Crystal, Symmetry, Functional, Shear modulus [GPa], Young's modulus [GPa], measured
RuSSb, "P21/c, No. 14", r²SCAN+rVV10, 99, 243, -
Cu2O3, "P2/c, No. 13", r²SCAN+U, 50, 131, -
AlO3Sc, "R3c, No. 161", DFT (r2SCAN), 110, 277, "AlO3Sc (perovskite, Pnma): shear modulus = 140 GPa (isotropic aggregate value)"
CCrMnTi, "P4/nmm, No. 129", DFT (r2SCAN), 120, 268, -
Tl3Co(OH)12, R-3, r²SCAN+rVV10, 34, 90, -
FeHIn2O5, "P3m1, No. 156", r²SCAN+rVV10, 45, 124, -
MnRhB, Amm2, DFT (r2SCAN), 85, 225, -
Mn4Nb7Pd2, "C2/m, No. 12", DFT (r2SCAN), 83, 212, -